Simulation summary

Q: What does PBEsol+D3(BJ) give for GeC (P3m1) (-4.5% biaxial strain in the (0001) plane, other dimensions held)?
A: The mean electron mass is 0.64 m_e.

Q: What does PBE give for AgPbLaTeO₆ (F4̄3m) (remark: doubtful: the gap is so narrow that the bands may be inverted)?
A: The mean electron mass is 0.43 m_e.